Calculated properties

When the (001) surface plane of orthorhombic TbSeBr (Pmmn) is calculated with r2SCAN+rVV10 (remark: 4f levels left out), the CBM depth below vacuum (semi-local functional) is 4.08 eV and the semilocal ionization energy is 6.76 eV.

We ran DFT (PBEsol) on orthorhombic Y12Cu5In (Immm) and found that its rigidity modulus is 25 GPa and its Young modulus is 66 GPa.

We ran HSE06+D3 on Tl2MoOF5 (I4mm) and found that its calculated Eg is 3.10 eV.

We ran r2SCAN meta-GGA on interstitial nitrogen in orthorhombic TaW3 (Immm) and found that its binding energy of an extra nitrogen atom to the host lattice is 0.21 eV, its relaxation volume of one N interstitial is 8.4 Å3 and its ΔM_tot of the cell on adding one N atom is 0.00 μ_B.

We ran r2SCAN+U on monoclinic Mo4O11 (Pc) and found that its formation energy of a surface O vacancy is 3.55 eV.

When monoclinic Zr6ON5 (C2/m) is calculated with r2SCAN meta-GGA, the rigidity modulus is 138 GPa and the Young modulus is 349 GPa.

We ran r2SCAN+rVV10 on a neutral vacancy on the tellurium sublattice in orthorhombic Rb2CuTaTe4 (Fddd) (Te-rich) and found that its E_f is 3.08 eV.

We ran r2SCAN+U on trigonal BaFeTeO6 (P312) and found that its formation energy from the elements is -1.82 eV atom⁻¹.